Calculations on a nanosheet of triclinic PtTeSe4 (P-1, #2) (3-layer slab) with TM yield an EA of 4.78 eV.

Calculations on a (010) slab of orthorhombic GdSi (gadolinium monosilicide) (Pnma, #62) (d_slab = 3.8 Å) with DFT-HSE06 yield an EA of 2.89 eV.

Calculations on the (100) surface of Cs2RuO2Cl4 (I4/mmm) (14.5 Å film) with HISS+SOC yield an EA of 4.56 eV.

Calculations on a (100) slab of tetragonal InAsO4 (indium arsenate) (I41/amd, #141) (d_slab = 10.3 Å) with DFT-HSE06 yield an EA of 5.39 eV.

With DFT-r2SCAN, we obtain for the (11-20) surface of Ge5Si4C (R3m) (7.6 Å film) an EA of 4.73 eV.

With DFT-HSE06, we obtain for monoclinic BiCaS2Br(110) surface (C2/m, #12) (d_slab = 7.7 Å) an EA of 3.63 eV.

With DFT-r2SCAN, we obtain for the (100) surface of MgCd2Hg2S5 (I-4m2) (4.1 Å film) an EA of 3.96 eV.

Calculations on a (010) slab of monoclinic ScO2 (scandium dioxide) (C2/m, #12) (d_slab = 5.0 Å) with DFT-PBEsol yield an EA of 1.93 eV.